rhombohedral ordered Mg0.4Zn0.6S (No. 160), (11-20) surface plane, 5.8 Å film
functional: PBEsol
electron affinity: 3.29 eV

Li4AlTaO6 (Amm2), (010) surface, 5.2 Å film
functional: LDA
electron affinity: 2.43 eV

InGaSe2 (Cm), sheet, 2 layers
functional: HSE06@PBE
electron affinity: 4.08 eV

tetragonal RbLiS (No. 129), (100) surface plane, 8.7 Å film
functional: HSE06@PBE
electron affinity: 1.34 eV